{"compound": "NaBaPdAlS4", "space_group": "I-4", "method": "hybrid DFT (HSE06)", "enthalpy of formation [eV atom⁻¹]": -1.35}
{"compound": "Mg15BeSi16As32", "space_group": "P-4", "method": "r2SCANh", "ρ [g/cm3]": 3.64, "energy above the convex hull of competing phases [meV atom⁻¹]": 10}
{"compound": "Fe2RuRh3Sn2", "space_group": "Pn-3m", "system": "(111) face", "method": "DFT (r2SCAN)", "surface energy per unit area [J/m2]": 1.77}
{"compound": "Cd15ZnSe15S17", "space_group": "R3", "method": "DFT (r2SCAN)", "Eb (hydrogenic donor) [meV]": 39.6, "aB* of a hydrogen-like donor [Å]": 12.4, "hydrogenic acceptor binding energy [meV]": 44.4, "orbit radius of an acceptor-bound hole in the hydrogenic model [Å]": 11.1, "ε_static (point-charge screening)": 14.8}
{"compound": "ZrSnTe", "space_group": "P4/nmm", "method": "DFT (r2SCAN)", "average volume per atom [Å^3/atom]": 24.6}
{"compound": "Cs8K4La4H3F21", "space_group": "P-1", "method": "hybrid DFT (HSE06)", "computed band gap [eV]": 4.33}
{"compound": "K5LiIn2NHS5", "space_group": "P-1", "method": "hybrid DFT (HSE06)", "computed band gap [eV]": 3.34}
{"compound": "(As4SeS2)(As4S3)2", "space_group": "P-1", "method": "an optimally tuned hybrid with spin-orbit coupling", "computed band gap [eV]": 3.25}
{"compound": "Hg2P2Se6", "space_group": "C2/m", "method": "r2SCAN+rVV10", "magnetization M [μ_B/atom]": 0.00}
{"compound": "Ti5C4O2", "space_group": "P-3m1", "method": "DFT (r2SCAN)", "shear modulus G [GPa]": 85, "modulus of elasticity [GPa]": 206}
{"compound": "Hf9TiSnO21", "space_group": "P-1", "method": "DFT (r2SCAN)", "magnetization M [μ_B/atom]": 0.00}
{"compound": "Y8SnTa3O21", "space_group": "C2", "system": "(20-1) face", "method": "DFT (r2SCAN)", "surface energy per unit area [J/m2]": 1.17}